{"compound": "HfO2", "space_group": "Pca21", "system": "Al on Hf's site, charge +1, spin 1, about C1 symmetry, nucleus: O with 3 Hf at 2.00 to 2.22 Å, 2.67 Å from the atom with the most spin", "method": "hybrid DFT (HSE06)", "remark": "a lower, rearranged state exists; the electron may be partly the host's own", "isotropic ¹⁷O hyperfine constant A_iso [MHz]": -5.17, "anisotropic ¹⁷O hyperfine coupling constant b (A∥ = a + 2b) [MHz]": -4.56, "¹⁷O C_Q [MHz]": 1.81, "η": 0.50, "site spin magnetisation (Voronoi-cell integration) [electrons]": 0.050, "atomic s spin population ρ_s (PAW sphere) [electrons]": 0.002}
{"compound": "quartz (silicon dioxide)", "space_group": "P3221, No. 154", "system": "Si interstitial, charge +3, spin 1/2, about C1 symmetry, nucleus: O with 2 Si at 1.62 to 1.65 Å, 2.53 Å from the atom with the most spin", "method": "hybrid DFT (HSE06)", "remark": "this charge is never the stable one", "isotropic ¹⁷O hyperfine constant A_iso [MHz]": -103, "anisotropic ¹⁷O hyperfine coupling constant b (A∥ = a + 2b) [MHz]": -13.0, "¹⁷O C_Q [MHz]": -4.41, "η": 0.70, "site spin magnetisation (Voronoi-cell integration) [electrons]": 0.099, "atomic s spin population ρ_s (PAW sphere) [electrons]": 0.012}